ZrSiC2 (P3m1) | PBEsol (remark: doubtful) | conduction-band effective mass: 0.54 m_e
tungsten hafnium tin sulfide (WHf2SnS8) (C2/m) | PBEsol | calculated energy band gap: 0.00 eV